We ran r2SCAN+rVV10 on BaF2(111) covered by Cu(111) and found that its spacing is 2.43 Å. When Ca-terminated CaZrO3(010) covered by Pd(001) is calculated with r2SCAN+rVV10, the spacing is 2.31 Å. When W-terminated W2B(001) covered by Pd(111) is calculated with r2SCAN+rVV10, the spacing is 2.15 Å. When MgO(110) covered by Al(001) is calculated with r2SCAN+rVV10, the spacing is 2.11 Å. We ran r2SCAN+rVV10 on Li3PO4(110) covered by Os(0001) and found that its spacing is 2.30 Å. When Ta2O5(110) covered by Pt(111) is calculated with r2SCAN+rVV10, the spacing is 2.14 Å. When Ga-terminated Ti2GaC(0001) covered by Ru(0001) is calculated with r2SCAN+rVV10, the spacing is 2.05 Å. When MoO3(100) covered by Pt(001) is calculated with r2SCAN+rVV10, the spacing is 1.87 Å.